DFT results

Crystal; Symmetry; Case; Method; Surface energy [J/m²]
TaWGe₂Si₂; Amm2, No. 38; (010) surface, 4.6 Å film; DFT-PBEsol; 2.03